Computed values

At the PBEsol level, RuRh4Pt4 (I4/mmm, no. 139) (remark: without LO-TO splitting) shows a maximum zone-center phonon frequency (no LO-TO splitting) of 223 cm-1. According to PBEsol, SrY2S3 (P-3m1, no. 164) (remark: without LO-TO splitting) has a maximum zone-center phonon frequency (no LO-TO splitting) of 311 cm-1. According to r2SCAN, V_Y^× in YRuIn3 (Pm-3m, no. 221) (calculated in a cell of 30 atoms) has an average DOS within approximately ±0.4 eV of the Fermi level of 0.476 states/eV per atom. According to PET-MAD-S 1.6 (machine-learned potential), V_Ba^× (site 2 of 2) in Ba2LaYSe4 (P2/m, no. 10) (32-atom simulation cell, with respect to the elemental phases) has a defect formation enthalpy ΔHf of 1.7 eV. According to HISS, the (100) surface of AgCu6 (Immm, no. 71) (thickness t = 6.6 Å) has a WF of 4.2 eV. At the MS0 level, V_Si^× (site 2 of 5) in GeSi5 (Cc, no. 9) (calculated in a cell of 72 atoms) (remark: doubtful: the moment doesn't fit the electron count, so bands are partly filled on this k-mesh) shows a net magnetic moment of the simulation cell (spin only) of 0.999 μ_B and a largest atomic spin magnetic moment of 0.160 μ_B. At the EAM (force field) level, the (100) surface of Ti4Fe (I4/m, no. 87) (thickness t = 14.1 Å) shows a surface formation energy of 1.8 J m-2. At the r2SCAN+D3(BJ) level, a sheet of Bi5SbS2Te7 (Cm) (2 layers) shows a calculated lowest direct bandgap of 0.965 eV. At the PET-OMat-S (machine-learned potential) level, V_Cr^× (site 1 of 2) in Ta4Cr2C3 (P3m1, no. 156) (36-atom simulation cell, with respect to the elemental phases) shows a defect formation enthalpy ΔHf of 3.0 eV. At the HISS level, the (101) surface of Nb5W4Mo (P4/mmm, no. 123) (thickness t = 6.3 Å) (remark: doubtful: it includes the strain energy of another functional's geometry) shows a surface formation energy of 3.7 J m-2. At the PBEsol level, the (100) surface of BaSrAl2 (Cmcm, no. 63) (thickness t = 9.0 Å) shows a mean nearest-neighbour distance of 2.983 angstrom, a z_max − z_min of the slab's atomic positions of 7.053 angstrom and a shortest interatomic distance of 2.534 angstrom. According to HISS, the (11-20) surface of MgTiN2 (R-3m, no. 166) (thickness t = 13.5 Å) has a calculated E_gap of 2.1 eV.